Calculated properties

intermetallic SrGa6 (space group No. 123) / r2SCAN-L (remark: doubtful: it includes the strain energy of another functional's geometry) / ΔE_f -0.29 eV atom⁻¹
In2BiTe (space group Cmcm) / r2SCAN / ΔE_f -0.18 eV atom⁻¹
intermetallic TaNbMo2 (space group No. 35) / BEEF-vdW (remark: doubtful: it includes the strain energy of another functional's geometry) / ΔE_f -0.06 eV atom⁻¹
KAgO2 (potassium silver oxide) (space group No. 63) / MACE-MPA-0 (machine-learned potential) / ΔE_f -0.82 eV atom⁻¹
In3GaAs2Sb2 (space group No. 12) / PBEsol / ΔE_f -0.01 eV atom⁻¹
intermetallic Mg2RuSn (space group No. 194) / MACE-MPA-0 (machine-learned potential) / ΔE_f -0.19 eV atom⁻¹
SrLaF5 (space group C2/c) / PBEsol / ΔE_f -4.04 eV atom⁻¹
La8As3NS3 (space group No. 166) / PBEsol / ΔE_f -1.66 eV atom⁻¹
CsTlSe2 (cesium thallium selenide) (space group No. 140) / HSE06 / ΔE_f -0.75 eV atom⁻¹
intermetallic Sc3TiNiPd3 (space group No. 15) / PET-OMat-S (machine-learned potential) / ΔE_f -0.68 eV atom⁻¹
CaMg2Hf9N3 (calcium magnesium hafnium nitride) (space group No. 164) / PBEsol / ΔE_f -0.63 eV atom⁻¹
Ge3N4 (space group No. 159) / MACE-MPA-0 (machine-learned potential) / ΔE_f -0.11 eV atom⁻¹; vs lab value: Ge3N4 (phase not stated): formation enthalpy = -65.3 kJ/mol, or -0.0967 eV/atom (298 K)
Pb2SSe (space group No. 65) / r2SCAN / ΔE_f -0.68 eV atom⁻¹
Sc6Te4S (space group No. 12) / PET-OMat-S (machine-learned potential) / ΔE_f -1.10 eV atom⁻¹
InSbGeTe4 (space group No. 160) / optPBE-vdW / ΔE_f -0.16 eV atom⁻¹
WMo2Al (space group P42/mmc) / LAK (remark: doubtful: it includes the strain energy of another functional's geometry) / ΔE_f -0.19 eV atom⁻¹
LiBeAs (space group P63mc) / PBEsol / ΔE_f -0.48 eV atom⁻¹
TaNbCSe2 (space group No. 8) / r2SCAN-L (remark: doubtful: it includes the strain energy of another functional's geometry) / ΔE_f -0.87 eV atom⁻¹
intermetallic Ba2Cd (space group No. 139) / r2SCAN+SOC / ΔE_f -0.26 eV atom⁻¹
intermetallic Mg2Zn3Ga4 (space group No. 69) / r2SCAN / ΔE_f -0.02 eV atom⁻¹
Ba2SrAu3O6 (barium strontium gold oxide) (space group No. 12) / r2SCAN+D3(BJ)-ATM / ΔE_f -1.50 eV atom⁻¹
K2FeRuO6 (potassium iron ruthenium oxide) (space group No. 166) / GAM (remark: doubtful: it includes the strain energy of another functional's geometry) / ΔE_f -0.86 eV atom⁻¹
AlIn2GaP3Sb (space group No. 6) / r2SCAN+rVV10+SOC / ΔE_f -0.37 eV atom⁻¹
Ba2AgB2S6 (space group No. 12) / PET-OMAD-S (machine-learned potential) / ΔE_f -1.02 eV atom⁻¹